## amorphous In-Ga-Zn oxide (In:Ga:Zn = 3:2:1), In atom (neighbours O at 2.09, 2.12, 2.15, 2.24, 2.28 and 2.30 Å; nearest metal Ga at 3.01 Å), defect-free, quenched sample 4
r2SCAN ΔSCF results
remark: not checked against measurements; a learned potential made the glass
EB(In 3d) − ⟨EB(In 3d, defect-free film)⟩: -0.14 eV

## 4H-SiC, gallium–boron defect pair (Ga_Si–B_Si), 4H polytype, charge 0, C1 symmetry, local vibrational mode: the 2nd highest of 2, mostly of atoms other than the defect's B, in a phonon gap
r²SCAN results
mode KE fraction on one C (1.70 Å from defect B): 0.25
normalised kinetic energy distribution (KED) weight of the C atom contributing more to the mode out of 2 nearby: 0.21
modal KE fraction (nearby C, lower value of 2): 0.20
fractional contribution of the defect's boron atom to the kinetic energy of the mode: 0.06

## aminated monoclinic HfO2(001), with 3.8 bridging NH2 and 3.8 bridging OH per nm², O atom (bonded to H and C, and to Hf of the surface; accepting an H bond from N, donating an H bond to O) of intact adsorbed EtOH, coverage 0.95 per nm²
HSE06 ΔSCF on r2SCAN+rVV10 geometries results
remark: its lab check passed, but had no case like this; the surface is metastable, as it has a lower form
O 1s core ionization energy (relative to the vacuum level of the surface with no adsorbate, calibrated using one experimental peak): 537.95 eV
O 1s BE shift from the substrate signal: 3.26 eV

## an Al vacancy near the interface of Al2O3 on Al0.25Ga0.75N(0001), 6.0 Å into the Al0.25Ga0.75N from interface 1, the Ga face, (0001), of Al0.25Ga0.75N against Al2O3, at a site bonded to 4 N
r²SCAN results
remark: one site in one model; the same calculation in HSE06 missed its lab check
defect transition level (0/-1) above EV of Al₀.₂₅Ga₀.₇₅N: 1.12 eV
defect transition level (-1/-2) above EV of Al₀.₂₅Ga₀.₇₅N: 1.56 eV
defect transition level (-2/-3) above EV of Al₀.₂₅Ga₀.₇₅N: 1.99 eV

## one N atom on free-standing graphene with a four-atom hole (one C and its three neighbours)
HSE06-D3(BJ) on r2SCAN+rVV10 geometries results
remark: barely checked against measurements
E(host) + E(free atom) − E(host + atom) at the lowest-energy site: 8.21 eV
relative energy at the most stable site, ½ N₂ reference: -3.34 eV
ΔE vs a pristine-sheet adatom (deepest site): -7.80 eV

## ZnGaInO₄ (space group P2/m), lithium–lithium defect pair (Li_Zn–Li_Zn), Ga and Zn ordered in rows, charge -1, spin 1/2, about Cs symmetry, nucleus: In with 6 O at 2.14 to 2.26 Å, 3.06 Å from the atom with the most spin
PBEsol on HSE06 geometries results
e²Qq/h of ¹¹⁵In: 213 MHz
Voronoi atomic spin population ρ: -0.002 electrons

## theta-Al2O3 (space group C2/m), Hf on Al's site next to Mg on Al's site, charge +1, spin 1/2, on the Al site with 6 O at a mean 1.93 Å and the Al site with 6 O at a mean 1.93 Å, about C1 symmetry, nucleus: Al with 6 O at 1.87 to 1.96 Å, 1.96 Å from the atom with the most spin
HSE results
remark: HSE06, which gave the structure, may spread the hole too far
²⁷Al CQ: 4.07 MHz
asymmetry parameter of the electric-field-gradient (EFG) tensor: 0.31
Voronoi atomic spin population ρ: -0.007 electrons
s contribution to the site's PAW-sphere spin magnetisation: -0.002 electrons
p-orbital spin population in the atom's PAW sphere: -0.004 electrons
d contribution to the site's PAW-sphere spin magnetisation: -0.002 electrons

## the gas-phase oxygen transfer Mo(CH2CHCHCH2)2 + N2O → MoO(CH2CHCHCH2)2 + N2
ωB97M-V//ωB97X-D3(BJ) results
remark: this method missed its lab check on activation energies; a far lower saddle may exist
enthalpy barrier at 298 K with respect to the free reactants on the triplet potential energy surface: -48.8 kJ mol⁻¹

## cluster of 5 magnesium atoms on a silanized, (101)-oriented α-cristobalite SiO₂ substrate with 2.4 trimethylsilyloxy and 2.4 OH groups per square nanometre, adsorbed without reacting with the surface
GGA-PBEsol results
remark: the same calculation in r2SCAN+rVV10 missed its lab check; may include a change of the surface itself; an atom lies within the surface; rests on an intact structure that is metastable against reacting with the surface; the flat form isn't level
relative energy of the upright or heaped isomer with respect to the flat-lying isomer: -0.72 eV

## hydroxyl-terminated beta-Ga₂O₃ (010) surface carrying 5.8 OH/nm² at terminal sites and 5.8 OH/nm² at bridging sites, Cl atom (bonded to Ga of the surface; accepting 3 H bonds from O) of reacted HCl (split into Cl (on Ga) and H (on O)), adsorption density 0.73 nm⁻²
HSE06 ΔSCF on r2SCAN+rVV10 geometries results
remark: its lab check passed, but had no case like this; other products may be lower
Cl 2p3/2 core ionization energy (relative to the vacuum level of the surface with no adsorbate, calibrated using one experimental peak): 203.35 eV

## HCOOH* → CHOH* + O* on Ru(10-15) precovered with 8.9 O/nm², slab cell with a surface area of 1.35 nm²
RPBE//rev-vdW-DF2 results
remark: the barrier may be too high, as the path starts above the reactants' lowest state; the layer rearranges into a higher form than its reference, and a lower one may exist; the search may have missed a lower arrangement of the layer
energy barrier for the surface reaction from the adsorbed initial state: 1.63 eV
transition-state energy referenced to the vapour-phase reactant: 1.38 eV
ΔEa,app (covered − clean), with gas-phase reference states: 1.04 eV

## Al₃Ru₂ (space group I4/mmm), freestanding 1.86-nm-thick (101)-oriented thin film, 31-atomic-layer slab with two Al-terminated surfaces, each cleaved 0.58 Å above the underlying Al layer
PBEsol on rescaled r2SCAN geometries results
remark: this method missed its lab check on elements' work functions
Φ: 4.04 eV

## wurtzite BeO (space group P63mc), Mg on Be's site next to a vacancy of Be, in the lowest form on its migration path
GGA-PBEsol results
remark: a rival form or path lies close; not checked against measurements
charge-state -2 relaxation volume, Fermi level pinned to the valence band edge: 13.5 Å³
relaxation volume of the defect with charge -2, electron chemical potential at the CBM: -1.9 Å³

## amorphous oxide of In and Zn in the atomic ratio 5:1, O atom (neighbours Zn at 1.86 Å (which has 4 O), In at 2.03 Å (5 O), In at 2.12 Å (5 O); 2.11 Å from the defect) at an O vacancy (charge +2; the missing O was bonded to 3 In; nearest metals In at 2.1 Å, In at 2.1 Å, In at 2.7 Å, Zn at 3.0 Å and In at 3.8 Å), 1 eV broadening applied, energy calibrant: measured ZnO peak
LAK with a full core hole on r2SCAN geometries results
remark: not checked against measurements; a learned potential made the glass
O K-edge absorption cross section at the 1st of 2 peaks: 1.06 Mb
maximum cross-section σ_max of O K-edge absorption peak 2 of 2: 0.68 Mb

## layer of atomic F on the Si-terminated hexagonal MoSi2(10-11) surface, 9.8 F/nm²
r2SCAN+rVV10 on rescaled rev-vdW-DF2 geometries results
remark: the same calculation in rev-vdW-DF2 missed its lab check on pure metals; metastable, as a structure with a displaced host atom lies lower
mean E_ads per F from HF(g) with release of ½ H₂(g), negative for exothermic adsorption: -1.35 eV

## C on the Si site at the tetragonal MoSi₂(110)/N-terminated wurtzite AlN(000-1) coincidence interface, A = 0.71 nm² per solute, coincidence lattice of 4:9 surface meshes, azimuthal rotation 0.1°, AlN strained by -2.8% and -3.1%
RPBE results
remark: the same calculation in r2SCAN missed its lab check; an idealized interface, with no sites tried inside the AlN; the conductor would break within itself first; the fracture surfaces are metastable
Rice-Wang ΔW_sep per solute, solute retained on the cleaved MoSi₂ surface (< 0 embrittling): -1.49 eV